| Crystal | Space group | Case | Functional | Remark | Result |
|---|---|---|---|---|---|
| alpha-Al2O3 | R-3c | interstitial W, charge +2, spin 1, about S6 symmetry | PBEsol on HSE06 geometries | - | net spin magnetization summed over all Al sites 0.08 electrons; net spin magnetization summed over all O sites 0.56 electrons; net spin magnetization summed over all W sites 1.36 electrons |
| cubic diamond (C) | - | Al-Ge pair (AlC–GeC), ground-state configuration in each charge state | DD-r²SCAN | the pair may not be bound | lowest principal elastic dipole moment at charge 0 (positive sign: defect expands the lattice) 33.2 eV; median of the three elastic dipole tensor eigenvalues for the defect with charge 0 (positive when the crystal tends to expand) 68.0 eV; largest eigenvalue of the defect force-dipole tensor at charge 0 (positive when the defect expands the lattice) 68.0 eV |
| rutile GeO2 | - | N replacing O (NO), net magnetization 0 μB (q = +3), 1 μB (q = +2) | hybrid DFT (HSE06) | it has rearranged away from the named sites; one charge is never the lowest (negative U); the same atoms are lower as another defect; a lower electronic state was found; such values missed their lab check | relaxation energy in charge state +3, from the equilibrium geometry of charge state +2 1.99 eV |
| clean Ir(111) | - | band of the antisymmetric C-H stretch of CH3 bonded to Pt (4 modes per cell) at the reacting site after the step Pt(MeCp)Me3 → Pt(MeCp)Me2* + Me*, slab model with a cell area of 1.0 nm² | DFT-PBEsol | such values missed their lab check in r2SCAN+rVV10; other bonds also changed, which the equation doesn't show; the product may have lower forms | intensity-weighted average harmonic wavenumber 3039 cm-1 |
| a-GaZnO (Ga:Zn = 5:1) | - | O atom (bonded to 2 Ga and 1 Zn at 1.82 to 2.06 Å) (the lower in coupling of 2 such), pristine structure from quench run 4 | r²SCAN with semicore states | such values missed their lab check; a learned potential made the glass | nuclear quadrupole coupling constant C_Q of ¹⁷O -3.40 MHz |
| carbon interstitial (C_i) in the vicinity of the SiO2–4H-SiC(1-100) interface | - | 1.0 Å into the amorphous SiO2 from interface 2, bonded to 1 C + 1 O at charge +2, bonded to 1 C + 1 O + 1 Si at charge -2 | HISS | one site in one model; includes a wider rearrangement of the stack; the defect moves or rebonds away from this site; not converged with the cell's size; the same calculation in HSE06 missed its lab check | position of the +2/0 charge transition level relative to the valence-band maximum of 4H-SiC 0.48 eV |
| wurtzite-structure GaN containing 16.7 at.% calcium and 16.7 at.% zirconium relative to total cations | - | (0001) film, +2% biaxial strain, one Ga32Ca8Zr8N48 SQS | r²SCAN+rVV10 | - | crystal volume per cation-sublattice site 26.27 Å^3; axial ratio c/a 1.513; mean u parameter 0.3956; mean in-plane stress (tensile positive) 4.8 GPa |
| bond cleavage in CoH(PF3)4* yielding Co(PF3)4* and H* on the Co/Si-terminated (100) facet of CoSi decorated with Si adatoms at 12.8 nm⁻² | - | periodic surface cell of 1.56 square nanometres | harmonic transition-state theory on optB88-vdW//rev-vdW-DF2 | the same calculation in rev-vdW-DF2 missed its lab check on clean surfaces' barriers; no saddle was found on the path | decadic logarithm of the forward rate coefficient in s⁻¹ at 200 °C 10.2; decadic logarithm of the forward rate coefficient in s⁻¹ at 300 °C 10.8; decadic logarithm of the forward rate coefficient in s⁻¹ at 400 °C 11.2; log10(k_rev/s⁻¹) at 300 °C, per site at unit coverages 2.9; reactive sticking coefficient at 300 °C (log10) 0.0 |